Crystal; Symmetry; System; Theory; Substitution energy [eV]
orthorhombic Zr5Ge3; Fmmm, orthorhombic; Ga-on-Ge substitution (GaGe) (9-fold site), 1 of 12 replaced; MACE-MPA-0 (machine-learned potential); 0.69